First-principles data

With r²SCAN+rVV10//rev-vdW-DF2, we obtain for the reaction 2 NiCp(NO)(g) + 3/2 [AlCl3]2(g) + 15/2 H2(g) → Ni2Al3(s) + 2 CpH(g) + N2(g) + 9 HCl(g) + 2 H2O(g) (remark: this method missed its lab check, putting depositions too far uphill) a reaction energy without zero-point or thermal corrections of 3.11 eV, a ΔG_rxn (200 °C, each gas at 1 bar) of 1.05 eV, a ΔG_rxn (300 °C, each gas at 1 bar) of 0.54 eV and a ΔG_rxn (400 °C, each gas at 1 bar) of 0.04 eV.
Calculations on the reaction 151/5 CuAl(s) + Cu(hfac)(cod)(g) → 52/15 Cu9Al4(s) + 2/3 Al2O3(s) + 13/4 Al4C3(s) + 2 AlF3(s) + 13/4 CH4(g) (cod: 1,5-cyclooctadiene, hfac: hexafluoroacetylacetonate) with rev-vdW-DF2 (remark: this method missed its lab check, putting depositions too far uphill) yield a reaction energy without zero-point or thermal corrections of -27.51 eV, a ΔG_rxn (200 °C, each gas at 1 bar) of -28.57 eV, a ΔG_rxn (300 °C, each gas at 1 bar) of -28.67 eV and a ΔG_rxn (400 °C, each gas at 1 bar) of -28.80 eV.
Calculations on the reaction MoO2(acac)2(g) + H2(g) → Mo(s) + 6 CO(g) + 4 CH4(g) (acac: acetylacetonate) with r²SCAN+rVV10//rev-vdW-DF2 (remark: this method missed its lab check, putting depositions too far uphill) yield a reaction energy without zero-point or thermal corrections of 6.65 eV, a ΔG_rxn (200 °C, each gas at 1 bar) of 0.27 eV, a ΔG_rxn (300 °C, each gas at 1 bar) of -0.95 eV and a ΔG_rxn (400 °C, each gas at 1 bar) of -2.15 eV.
Calculations on the reaction Rh(acac)(cod)(g) + 3/4 (CH3)3CNH2(g) → Rh(s) + 15/4 CH3CHCH2(g) + 2 CH2CO(g) + 3/4 HCN(g) (acac: acetylacetonate, cod: 1,5-cyclooctadiene) with RPBE//rev-vdW-DF2 (remark: this method missed its lab check, putting depositions too far uphill) yield a reaction energy without zero-point or thermal corrections of 3.53 eV, a ΔG_rxn (200 °C, each gas at 1 bar) of -1.36 eV, a ΔG_rxn (300 °C, each gas at 1 bar) of -2.27 eV and a ΔG_rxn (400 °C, each gas at 1 bar) of -3.17 eV.
With rev-vdW-DF2, we obtain for the reaction Ru(cymene)(chd)(g) → Ru(s) + cymene(g) + C6H6(g) + H2(g) (chd: 1,3-cyclohexadiene, cymene: p-cymene) (remark: this method missed its lab check, putting depositions too far uphill) a reaction energy without zero-point or thermal corrections of -0.90 eV, a ΔG_rxn (200 °C, each gas at 1 bar) of -2.62 eV, a ΔG_rxn (300 °C, each gas at 1 bar) of -2.93 eV and a ΔG_rxn (400 °C, each gas at 1 bar) of -3.24 eV.
Calculations on the reaction 2 MoOCl4(g) + 2 SiH4(g) → MoSi2(s) + MoO2Cl2(g) + 3 Cl2(g) + 4 H2(g) with RPBE//rev-vdW-DF2 (remark: this method missed its lab check, putting depositions too far uphill) yield a reaction energy without zero-point or thermal corrections of 4.65 eV, a ΔG_rxn (200 °C, each gas at 1 bar) of 2.30 eV, a ΔG_rxn (300 °C, each gas at 1 bar) of 1.85 eV and a ΔG_rxn (400 °C, each gas at 1 bar) of 1.40 eV.
With r²SCAN+rVV10//rev-vdW-DF2, we obtain for the reaction Pt(acac)2(g) + 8 O2(g) → Pt(s) + 10 CO2(g) + 7 H2(g) (acac: acetylacetonate) (remark: this method missed its lab check, putting depositions too far uphill) a reaction energy without zero-point or thermal corrections of -30.24 eV, a ΔG_rxn (200 °C, each gas at 1 bar) of -35.95 eV, a ΔG_rxn (300 °C, each gas at 1 bar) of -36.89 eV and a ΔG_rxn (400 °C, each gas at 1 bar) of -37.85 eV.
Calculations on the reaction 1/2 [CoCl2]2(g) + 2/3 SiH3CH3(g) → Co(s) + 2/3 SiCl3CH3(g) + H2(g) with r²SCAN+rVV10//rev-vdW-DF2 (remark: this method missed its lab check, putting depositions too far uphill) yield a reaction energy without zero-point or thermal corrections of -2.03 eV, a ΔG_rxn (200 °C, each gas at 1 bar) of -2.08 eV, a ΔG_rxn (300 °C, each gas at 1 bar) of -2.09 eV and a ΔG_rxn (400 °C, each gas at 1 bar) of -2.09 eV.
With RPBE//rev-vdW-DF2, we obtain for the reaction 4 W(s) + N2H4(g) → 2 W2N(s) + 2 H2(g) (remark: not checked against measurements) a reaction energy without zero-point or thermal corrections of -0.59 eV, a ΔG_rxn (200 °C, each gas at 1 bar) of -1.44 eV, a ΔG_rxn (300 °C, each gas at 1 bar) of -1.52 eV and a ΔG_rxn (400 °C, each gas at 1 bar) of -1.60 eV.
With RPBE//rev-vdW-DF2, we obtain for the reaction Hf(CH3O)(MeCp)2(CH3)(g) + SiH4(g) → HfSi(s) + 2 cyclo[C(CH2)CHCHCHCH](g) + HCHO(g) + 3 H2(g) + CH4(g) (remark: this method missed its lab check, putting depositions too far uphill) a reaction energy without zero-point or thermal corrections of 3.99 eV, a ΔG_rxn (200 °C, each gas at 1 bar) of 0.30 eV, a ΔG_rxn (300 °C, each gas at 1 bar) of -0.36 eV and a ΔG_rxn (400 °C, each gas at 1 bar) of -1.03 eV.
With optB88-vdW//rev-vdW-DF2, we obtain for the reaction 5 Ti(N(CH3)2)4(g) + 3 SiH3CH3(g) → Ti5Si3(s) + 20 CH3NCH2(g) + 13 H2(g) + 3 CH4(g) (remark: this method missed its lab check, putting depositions too far uphill) a reaction energy without zero-point or thermal corrections of 26.67 eV, a ΔG_rxn (200 °C, each gas at 1 bar) of 5.12 eV, a ΔG_rxn (300 °C, each gas at 1 bar) of 1.33 eV and a ΔG_rxn (400 °C, each gas at 1 bar) of -2.50 eV.
Calculations on the reaction 2 Ni(iPr-amd)2(g) + SiCl4(g) + 8 H2(g) → Ni2Si(s) + 4 CH3CH(CH3)NCHCH3(g) + 4 CH3CHCH2(g) + 4 HCl(g) + 4 NH3(g) (iPr-amd: N,N'-diisopropylacetamidinate) with r²SCAN+rVV10//rev-vdW-DF2 (remark: this method missed its lab check, putting depositions too far uphill) yield a reaction energy without zero-point or thermal corrections of 1.03 eV, a ΔG_rxn (200 °C, each gas at 1 bar) of -3.96 eV, a ΔG_rxn (300 °C, each gas at 1 bar) of -5.09 eV and a ΔG_rxn (400 °C, each gas at 1 bar) of -6.18 eV.
With rev-vdW-DF2, we obtain for the reaction Ti(CH3)Cl3(g) + 2 SiH3N(CH3)2(g) → TiSi2(s) + 2 CH3NCH2(g) + 2 H2(g) + CH4(g) + 3 HCl(g) (remark: this method missed its lab check, putting depositions too far uphill) a reaction energy without zero-point or thermal corrections of 3.82 eV, a ΔG_rxn (200 °C, each gas at 1 bar) of 0.65 eV, a ΔG_rxn (300 °C, each gas at 1 bar) of 0.06 eV and a ΔG_rxn (400 °C, each gas at 1 bar) of -0.53 eV.
With r²SCAN+rVV10//rev-vdW-DF2, we obtain for the reaction Sc(N(CH3)2)3(g) + SiH3CH3(g) → ScSi(s) + 3 CH3NCH2(g) + 5/2 H2(g) + CH4(g) (remark: this method missed its lab check, putting depositions too far uphill) a reaction energy without zero-point or thermal corrections of 2.73 eV, a ΔG_rxn (200 °C, each gas at 1 bar) of -0.48 eV, a ΔG_rxn (300 °C, each gas at 1 bar) of -1.05 eV and a ΔG_rxn (400 °C, each gas at 1 bar) of -1.63 eV.
Calculations on the reaction 27 Mo2N(s) + Mo((CH3)3CN)2(N(CH3)2)2(g) → 12 Mo2C(s) + 31 MoN(s) + 15 H2(g) with r²SCAN+rVV10//rev-vdW-DF2 (remark: this method missed its lab check, putting depositions too far uphill) yield a reaction energy without zero-point or thermal corrections of -5.77 eV, a ΔG_rxn (200 °C, each gas at 1 bar) of -15.10 eV, a ΔG_rxn (300 °C, each gas at 1 bar) of -16.34 eV and a ΔG_rxn (400 °C, each gas at 1 bar) of -17.57 eV.
With rev-vdW-DF2, we obtain for the reaction ZrI4(g) + 7/4 [AlI3]2(g) + 13/2 H2(g) → ZrAl3(s) + 1/2 AlI3(g) + 13 HI(g) (remark: this method missed its lab check, putting depositions too far uphill) a reaction energy without zero-point or thermal corrections of 13.00 eV, a ΔG_rxn (200 °C, each gas at 1 bar) of 9.58 eV, a ΔG_rxn (300 °C, each gas at 1 bar) of 8.95 eV and a ΔG_rxn (400 °C, each gas at 1 bar) of 8.34 eV.
With RPBE//rev-vdW-DF2, we obtain for the reaction Ni(CO)4(g) + 4 H2O2(g) → Ni(s) + 4 CO2(g) + 4 H2O(g) (remark: this method missed its lab check, putting depositions too far uphill) a reaction energy without zero-point or thermal corrections of -14.11 eV, a ΔG_rxn (200 °C, each gas at 1 bar) of -15.66 eV, a ΔG_rxn (300 °C, each gas at 1 bar) of -15.98 eV and a ΔG_rxn (400 °C, each gas at 1 bar) of -16.28 eV.
Calculations on the overall reaction WCl6(g) + 6 HI(g) → W(s) + 3 I2(g) + 6 HCl(g) with RPBE//rev-vdW-DF2 (remark: this method missed its lab check, putting depositions too far uphill) yield a reaction energy without zero-point or thermal corrections of 0.97 eV, a ΔG_rxn (200 °C, each gas at 1 bar) of -0.24 eV, a ΔG_rxn (300 °C, each gas at 1 bar) of -0.51 eV and a ΔG_rxn (400 °C, each gas at 1 bar) of -0.78 eV.
Calculations on the reaction 2 Ti(C6H6)2(g) + 1/2 Si2Cl6(g) → TiSi(s) + TiCl3(g) + 2 C6H6(g) + 6 C2H2(g) with r²SCAN+rVV10//rev-vdW-DF2 (remark: this method missed its lab check, putting depositions too far uphill) yield a reaction energy without zero-point or thermal corrections of 12.96 eV, a ΔG_rxn (200 °C, each gas at 1 bar) of 7.10 eV, a ΔG_rxn (300 °C, each gas at 1 bar) of 6.00 eV and a ΔG_rxn (400 °C, each gas at 1 bar) of 4.89 eV.
Calculations on the reaction Ir(hfac)(CO)2(g) + HCOOH(g) → Ir(s) + 2 CF3CHO(g) + 4 CO(g) + 1/2 H2(g) (hfac: hexafluoroacetylacetonate) with optB88-vdW//rev-vdW-DF2 (remark: this method missed its lab check, putting depositions too far uphill) yield a reaction energy without zero-point or thermal corrections of 4.36 eV, a ΔG_rxn (200 °C, each gas at 1 bar) of 0.41 eV, a ΔG_rxn (300 °C, each gas at 1 bar) of -0.31 eV and a ΔG_rxn (400 °C, each gas at 1 bar) of -1.03 eV.
With RPBE//rev-vdW-DF2, we obtain for the reaction 10/3 Al(CH3CH(CH2)CH3)3(g) + RuCl4(g) → RuAl2(s) + 4/3 AlCl3(g) + 10 CH3C(CH2)CH3(g) + 5 H2(g) (remark: this method missed its lab check, putting depositions too far uphill) a reaction energy without zero-point or thermal corrections of -3.05 eV, a ΔG_rxn (200 °C, each gas at 1 bar) of -12.75 eV, a ΔG_rxn (300 °C, each gas at 1 bar) of -14.47 eV and a ΔG_rxn (400 °C, each gas at 1 bar) of -16.20 eV.
With RPBE//rev-vdW-DF2, we obtain for the reaction Cu(hfac)(vtms)(g) + 11/6 [AlH(CH3)2]3(g) → CuAl2(s) + AlH2(hfac)(g) + 5/2 Al(CH3)3(g) + vtms(g) + 7/2 CH4(g) (hfac: hexafluoroacetylacetonate, vtms: vinyltrimethylsilane, SiC5H12) (remark: this method missed its lab check, putting depositions too far uphill) a reaction energy without zero-point or thermal corrections of -2.23 eV, a ΔG_rxn (200 °C, each gas at 1 bar) of -5.54 eV, a ΔG_rxn (300 °C, each gas at 1 bar) of -6.22 eV and a ΔG_rxn (400 °C, each gas at 1 bar) of -6.88 eV.
With rev-vdW-DF2, we obtain for the reaction Cu(hfac)2(g) + 16/3 NH3(g) → Cu(s) + 3 C2H2(g) + 4 CO(g) + 8/3 N2(g) + 12 HF(g) (hfac: hexafluoroacetylacetonate) (remark: this method missed its lab check, putting depositions too far uphill) a reaction energy without zero-point or thermal corrections of 8.46 eV, a ΔG_rxn (200 °C, each gas at 1 bar) of -4.16 eV, a ΔG_rxn (300 °C, each gas at 1 bar) of -6.52 eV and a ΔG_rxn (400 °C, each gas at 1 bar) of -8.89 eV.
With rev-vdW-DF2, we obtain for the overall reaction HfBr4(g) + 8 SiH2I2(g) = HfSi2(s) + 4 SiI4(g) + 2 SiBr2(g) + 8 H2(g) (remark: this method missed its lab check, putting depositions too far uphill) a reaction energy without zero-point or thermal corrections of 2.97 eV, a ΔG_rxn (200 °C, each gas at 1 bar) of 0.58 eV, a ΔG_rxn (300 °C, each gas at 1 bar) of 0.15 eV and a ΔG_rxn (400 °C, each gas at 1 bar) of -0.30 eV.